First-principles data

| Compound | Space group | Case | measured | Functional | Remark | Result |
|---|---|---|---|---|---|---|
| ZnVZr | Pmma, No. 51 | - | - | r2SCAN | - | magnetization M 0.00 μB per atom |
| In₂MgCu₂S₅ | Cm, No. 8 | - | - | r2SCAN | - | calculated Eg 0.42 eV |
| Cu3ZrO5 | P21/c | - | - | r2SCAN | - | crystallographic density Dx 6.03 g/cm³; formation energy with respect to competing phases 46 meV per atom; E_coh 5.22 eV per atom |
| Al₅Mo | P6₃22, No. 182 | (0001) surface | - | r2SCAN | - | surface energy per unit area 1.68 J/m² |
| ZnO | P6₃/mmc, No. 194 | - | ZnO (P63mc): saturation moment per atom 0.0045 μB (298 K, defect-induced, 480 nm sputtered oxygen-tuned film; thicker films diamagnetic, SQUID magnetometry) | r2SCAN | - | magnetization M 0.00 μB per atom |
| RuSb₂ | Pa3̄, No. 205 | - | RuSb2 (loellingite, Pnnm): density 9.063 g/cm³ (298 K) | r²SCAN+rVV10 | - | crystallographic density Dx 8.65 g/cm³; E_coh 4.05 eV per atom; DOS at the Fermi level 0.878 per eV per atom |
| Nb₃Ca₅O₁₂ | P1̄, No. 2 | - | - | r2SCAN | - | enthalpy of formation -3.17 eV per atom |
| Al₂InCo₄Mn | I4/mmm, No. 139 | - | - | r2SCAN | the magnetic order is undecided | magnetization M 0.00 μB per atom |
| K4LiSn2N3 | I4/mmm | - | - | r2SCAN | - | crystallographic density Dx 2.68 g/cm³; formation energy with respect to competing phases 267 meV per atom; E_coh 2.61 eV per atom; DOS at the Fermi level 0.37 per eV per atom |
| NbLaSe₄ | P2₁/c, No. 14 | - | - | r²SCAN+rVV10 | - | enthalpy of formation -1.44 eV per atom |
| WOI2 | R-3 | - | - | r²SCAN+rVV10 | - | volume per atom 28.7 A^3/atom |
| Ta4MoC4 | P4/nmm | - | - | r2SCAN | - | volume per atom 11.7 A^3/atom |
| RuMn₃Sb₄ | P3̄m1, No. 164 | - | - | r²SCAN+rVV10 | - | crystallographic density Dx 7.53 g/cm³; E_coh 3.76 eV per atom; DOS at the Fermi level 0.457 per eV per atom |
| W₅N₆ | P6₃22, No. 182 | - | - | r2SCAN | - | enthalpy of formation -0.52 eV per atom |
| YLa₂B₃N₆ | P1̄, No. 2 | - | - | r²SCAN+rVV10 | - | volume per atom 12.2 A^3/atom |
| Cu₇LuO₁₂ | Im3̄, No. 204 | - | - | r2SCAN | - | enthalpy of formation -1.01 eV per atom |
| W₂B | I4/mcm, No. 140 | (211) surface | - | PBEsol | - | surface energy per unit area 3.46 J/m² |
| Mo₂TiS₄ | C2/m, No. 12 | - | - | r2SCAN | - | enthalpy of formation -1.06 eV per atom |
| ScBa₄Li₄B₃₀ | P4/m, No. 83 | - | - | r2SCAN | - | crystallographic density Dx 3.95 g/cm³; formation energy with respect to competing phases 111 meV per atom; E_coh 5.61 eV per atom; DOS at the Fermi level 0.08 per eV per atom |
| rock-salt LaP | Fm-3m | - | formation enthalpy -72.2 kcal/mol (NaCl type) | HSE06 | - | enthalpy of formation -1.79 eV per atom |
| MoWBeZnN₄ | R3m, No. 160 | - | - | HSE06 | - | calculated Eg 0.61 eV |
| TiBN₂ | C2/c, No. 15 | - | - | r2SCAN | - | volume per atom 9.2 A^3/atom |
| CrTe | P63/mmc | - | - | r2SCAN | - | crystallographic density Dx 6.31 g/cm³; formation energy with respect to competing phases 40 meV per atom; E_coh 3.24 eV per atom; DOS at the Fermi level 0.42 per eV per atom |
| CuBO₃ | R3̄c, No. 167 | - | - | HSE06 | - | calculated Eg 2.27 eV |